| compound | symmetry | functional | remark | energy of formation [eV per atom] |
|---|---|---|---|---|
| BiVTe4 | P-6m2 | LDA | doubtful: it includes the strain energy of another functional's geometry | -0.1 |
| AlVO3 | No. 148 | r²SCAN | doubtful: it includes the strain energy of another functional's geometry | -3.0 |
| BiYO4 | No. 141 | PBE | - | -1.9 |
| InGaS3 | P63/mmc | WC | doubtful: it includes the strain energy of another functional's geometry | -0.5 |